* amorphous HfO₂ with 6.7 OH/nm², reaction SiMe3(NHSiMe3) → SiMe3* + NHSiMe3* (SiMe3(NHSiMe3) = hexamethyldisilazane), A = 1.19 nm² per cell: rev-vdW-DF2//r²SCAN+rVV10 (remark: not checked against measurements; a product has no bond to the surface, and might desorb; one patch of a glass that a learned potential made) reaction energy (from the separated reactants to the adsorbed products) -0.72 eV
* CH₃F(ads) → CH₃(ads) + F(ads) on Si-terminated C54-phase TiSi₂(111): RPBE//rev-vdW-DF2 (remark: not checked against measurements) reaction energy (each species adsorbed separately) -1.61 eV
* Mo(OH)Cl* → MoCl* + OH* on the Mo/N-terminated β-Mo₂N(001) surface: RPBE//rev-vdW-DF2 (remark: this method puts whole depositions too far uphill) reaction energy (each species adsorbed separately) 0.58 eV
* CH₃NC(CH₃)(O)NCH₃* → Me-amd* + O* on the Rh(111) surface, Me-amd: N,N'-dimethylacetamidinate: rev-vdW-DF2 (remark: not checked against measurements) reaction energy (each species adsorbed separately) -0.98 eV
* reaction Ru(Cp)* → Ru* + (Cp)* on Ru(10-11): RPBE//rev-vdW-DF2 (remark: this method puts whole depositions too far uphill) reaction energy (each species adsorbed separately) 0.50 eV
* splitting of surface-bound BN into adsorbed boron and nitrogen atoms on Ir(211): RPBE//rev-vdW-DF2 (remark: not checked against measurements) reaction energy (each species adsorbed separately) -0.13 eV
* amorphous-like RuO₂ layer on Ru(0001) with 3.8 surface OH per nm² (modelling Ru's native oxide), reaction [C4H12NSi]* + Ru(tmm)(CO)3 → [C4H12NSi]Ru(tmm)(CO)2* + CO (Ru(tmm)(CO)3 = tricarbonyl(trimethylenemethane)ruthenium) at a full inhibitor layer of bis(dimethylamino)dimethylsilane (bound by SiMe2(NMe2)2 + H* → SiC4H12N* + C2H7N; 1.9 per nm²), less one molecule per cell,, A = 1.57 nm² per cell: r²SCAN+rVV10 (remark: not checked against measurements; one patch of a glass that a learned potential made; the separated products may be too high) reaction energy (from the separated reactants to the separated products) 1.03 eV
* surface reaction TiBr₄* → TiBr₃* + Br* on the Al-terminated γ-TiAl(110) surface: RPBE//rev-vdW-DF2 (remark: this method puts whole depositions too far uphill; may include the slab's own magnetism) reaction energy (each species adsorbed separately) 0.10 eV
* clean (110) surface of tungsten, reaction C4H11OSi* → CH3* + C3H8OSi* at a full inhibitor layer of methoxytrimethylsilane (bound by SiMe3(OMe) → SiC4H11O* + ½ H2; 2.7 per nm²), A = 1.48 nm² per cell: rev-vdW-DF2//r²SCAN+rVV10 (remark: r2SCAN+rVV10 missed its lab check on layers' densities and losses; a product that is written as adsorbed lies loose; other bonds change too; some of the layer's molecules broke further as it was packed; the products may lie far above their lowest places) reaction energy (to the adsorbed products) 0.42 eV
* the reaction Si(CH3)2(OH)* → Si(CH3)2* + OH* on Mo(110): rev-vdW-DF2 (remark: not checked against measurements) reaction energy (each species adsorbed separately) -0.18 eV
* splitting of C₂H₅* into CH₃* + CH₂* on the mixed cobalt/silicon-terminated CoSi(100) surface: RPBE//rev-vdW-DF2 (remark: not checked against measurements) reaction energy (each species adsorbed separately) 0.32 eV
* amorphous SiOCN (hydrogen content 11 at.%, cell composition Si₄₀O₄₀N₁₈C₁₀H₁₄), reaction Si-N + HCl → Si-Cl + H-N of one molecule with one Si-N bond, a single 1.72 Å bond taken as typical, Si under attack has 2 Si–O and 2 Si–N bonds, leaving N bridges 3 Si with angles of 122° and 127° to the attacked bond: rev-vdW-DF2 on r²SCAN+rVV10 geometries (remark: the same calculation in r2SCAN+rVV10 missed its lab check on reaction energies; the glass is a bond-switching model; the attacked bond doesn't fully break) reaction energy (from the free gas and the empty glass, negative if favourable) 1.19 eV
* hydroxylated α-cristobalite SiO₂(101) with 4.9 single silanols per nm², reaction O-SiMe2(NMe2)* + MeOH → O-SiMe2(OMe)* + HNMe2 (co-reactant's ligand exchange; following O-H* + SiMe2(NMe2)2 → O-SiMe2(NMe2)* + HNMe2; the grafted Si is bonded to one O of the surface), A = 1.63 nm² per surface cell: r²SCAN+rVV10 (remark: not checked against measurements; the by-product is still bonded) reaction energy (from the separated reactants to the adsorbed products, before desorption) 0.27 eV
* CH₃CHCH₂(a) → CH₂CHCH₂(a) + H(a) on the Si-terminated (111) face of CoSi₂: optB88-vdW//rev-vdW-DF2 (remark: not checked against measurements) reaction energy (each species adsorbed separately) -0.05 eV
* the reaction SiClCH3* → SiCH3* + Cl* on Cu(111): rev-vdW-DF2 (remark: not checked against measurements) reaction energy (each species adsorbed separately) -0.04 eV
* PtSi(011) surface reaction SiH₂OC(CH₃)(CHC(CH₃)(O)) → SiHOC(CH₃)(CHC(CH₃)(O)) + H (all species adsorbed, Si termination, axes b < a < c): r²SCAN+rVV10//rev-vdW-DF2 (remark: not checked against measurements) reaction energy (each species adsorbed separately) -0.78 eV
* (2×1)-reconstructed Si(001) slab with the remaining surface sites capped by Cl atoms, reaction GeH2(g) → GeH2* (addition to dangling bonds; the Ge atom bridges the two sites) at the two atoms of one dimer (bare Si and bare Si), in-plane supercell area of 2.36 nm²: rev-vdW-DF2//r²SCAN+rVV10 (remark: not checked against measurements) reaction energy (from the separated reactants to the product) -2.94 eV
* beta-Si₃N₄ (0001) with 6.0 OH and 6.0 NH groups per nm², reaction O-H* + MoO2Cl2 → O-MoO2Cl* + HCl at a full inhibitor layer of (dimethylamino)trimethylsilane (bound by SiMe3(NMe2) + H* → SiC3H9* + C2H7N; 2.0 per nm²), A = 1.50 nm² per cell: r²SCAN+rVV10 (remark: not checked against measurements; the slab has a lower form) reaction energy (from the separated reactants to the separated products) 0.45 eV
* a-SiCN:H (39 at.% H, Si₃₆N₂₂C₂₈H₅₄), reaction Si-C + HF → Si-F + H-C of one molecule with one Si-C bond, attack on one representative Si center with 1 H, 1 N and 2 C neighbors, breaking its 1.85 Å bond to C with 1 H and 3 Si neighbors at 106°, 110° and 116° to that bond: r²SCAN on r²SCAN+rVV10 geometries (remark: the same calculation in r2SCAN+rVV10 missed its lab check on reaction energies; the glass is a bond-switching model) reaction energy (from the free gas and the empty glass, negative if favourable) 0.27 eV
* *Al(CH₃)₃ → *Al(CH₃)₂ + *CH₃ on the Al-terminated (110) facet of Al₃Ta: RPBE//rev-vdW-DF2 (remark: this method puts whole depositions too far uphill) reaction energy (each species adsorbed separately) 0.01 eV
* the reaction CHCCHC* → CCHC* + CH* on Ni(111): rev-vdW-DF2 (remark: not checked against measurements) reaction energy (each species adsorbed separately) 0.42 eV
* the reaction cyclo[CCHCHCHCHCH]* → cyclo[CCCHCHCHCH]* + H* on Si-terminated Mo3Si(110): r²SCAN+rVV10//rev-vdW-DF2 (remark: not checked against measurements) reaction energy (each species adsorbed separately) 0.40 eV
* AlN(0001) with 3/4 ML NH₂ and 1/4 ML NH₃ on the top-layer Al atoms, reaction N-H* + Mo(NtBu)2(NMe2)2 → N-Mo(NtBu)2(NMe2)* + HNMe2 (Mo(NtBu)2(NMe2)2 = bis(tert-butylimido)bis(dimethylamido)molybdenum), A = 1.00 nm² per cell: ωB97M-V//r²SCAN+rVV10 (remark: not checked against measurements; the gaseous product is hardly bound there; the polar slab has an unscreened field) reaction energy (from the separated reactants to the adsorbed products) 0.10 eV
* Si₀.₅Ge₀.₅(100)-(2×1) with one F per dimer atom, etch step (*Ge)2SiF2 + H(g) → (*Ge)SiHF2 + *Ge• (H• breaking the Si-Ge back bond, from the Si side; once the site has reacted with 1 F2), site with one Si atom initially bonded to two F (1.58, 1.59 Å) and two Ge (2.37, 2.37 Å), 1.22 nm² surface cell: RPBE//r²SCAN+rVV10 (remark: not checked against measurements; its electronic state is in doubt; one random arrangement of the alloy) reaction energy (from the separated reactants to the product) -1.55 eV, reaction energy (from the separated reactants to the product, at the best site found) -1.61 eV
* clean Si(001)-2×1 with −3.0% in-plane biaxial strain, reaction 2 Sb (top layer) → Sb2(g) + a dimer vacancy (desorption of a group V dimer) at the two atoms of one dimer (bare Sb and bare Sb), A = 2.22 nm² per surface cell: r²SCAN+rVV10 (remark: not checked against measurements; a structure isn't fully relaxed; its electronic state is in doubt) reaction energy (to the separated products) 4.78 eV
* hydroxylated monoclinic ZrO₂(1̄11) facet bearing 4.5 bridging OH groups per square nanometer, reaction O-H* + Hf(NMe2)4 → O-Hf(NMe2)3* + HNMe2 (Hf(NMe2)4 = tetrakis(dimethylamido)hafnium) at a full inhibitor layer of acetic acid (bound by AcOH + OH* → C2H3O2* + H2O; 4.5 per nm²), less one molecule per cell,, A = 1.33 nm² per cell: ωB97M-V//r²SCAN+rVV10 (remark: not checked against measurements) reaction energy (from the separated reactants to the adsorbed products) -1.89 eV, reaction energy (from the separated reactants to the separated products) -2.15 eV
* surface step Al(CH₃)₂Cl* + RhCl(PF₃)₂* → Al(CH₃)₂Cl₂* + Rh(PF₃)₂* on the Al/Rh-terminated (110) face of RhAl: optB88-vdW//rev-vdW-DF2 (remark: this method puts whole depositions too far uphill) reaction energy (each species adsorbed separately) -0.56 eV
* amorphous TiO₂ with 4.1 OH/nm², reaction MoOF4 → MoOF3* + F*, A = 1.46 nm² per cell: r²SCAN+rVV10 (remark: not checked against measurements; one patch of a glass that a learned potential made) reaction energy (from the separated reactants to the adsorbed products) -1.43 eV
* surface reaction Ta(N(CH₃)₂)(NH₃)(ads) → Ta(NH₃)(ads) + N(CH₃)₂(ads) on N-terminated ε-TaN(101̄1): rev-vdW-DF2 (remark: this method puts whole depositions too far uphill) reaction energy (each species adsorbed separately) 0.10 eV
* native oxide of molybdenum, modeled as amorphous MoO₃ with 4.1 OH per nm², reaction [C6H6N]* + MoCl5 → Cl* + [C6H6N]MoCl4 at a full inhibitor layer of aniline (bound by aniline + OH* → C6H6N* + H2O; 2.7 per nm²), A = 1.46 nm² per cell: r²SCAN+rVV10 (remark: not checked against measurements; one patch of a glass that a learned potential made) reaction energy (from the separated reactants to the adsorbed products) -0.05 eV
* Al(N(CH₃)₂)2(acac)* dissociation into Al(N(CH₃)₂)2* and acac* on Al/Ni-terminated NiAl(110), acac: acetylacetonate: r²SCAN+rVV10//rev-vdW-DF2 (remark: this method puts whole depositions too far uphill) reaction energy (each species adsorbed separately) 0.58 eV
* *Al(CH₃)₃Cl → *Al(CH₃)₂Cl + *CH₃ on the Al-terminated (100) facet of RuAl: RPBE//rev-vdW-DF2 (remark: this method puts whole depositions too far uphill; an adsorbate has partly split) reaction energy (each species adsorbed separately) -0.45 eV